[r²SCAN] substitutional magnesium (Mg_Ga) near the interface in an amorphous Al2O3-on-InGaZnO4 stack, both layers amorphous, distance from interface 1 into the amorphous InGaZnO4: 2.3 Å (remark: one site in one model; a metastable level in HSE06; the glass itself may hold the carrier; the same calculation in HSE06 missed its lab check): transition level above valence band of amorphous InGaZnO4 (0/-1) = 0.28 eV
[r²SCAN] missing O atom near the interface of amorphous SiO2 with amorphous InGaZnO4, distance from interface 2 into the amorphous InGaZnO4: 2.2 Å (remark: one site in one model; a metastable level in HSE06; the glass itself may hold the carrier; the same calculation in HSE06 missed its lab check): transition level above valence band of amorphous InGaZnO4 (+1/0) = 1.17 eV
[TASK] an O vacancy near the interface of amorphous HfO2 on amorphous InGaZnO4, 2.4 Å into the amorphous InGaZnO4 from interface 1 (remark: one site in one model; a metastable level in HSE06; the glass itself may hold the carrier; includes a wider rearrangement of the stack; the same calculation in HSE06 missed its lab check): transition level above valence band of amorphous InGaZnO4 (+1/0) = 1.57 eV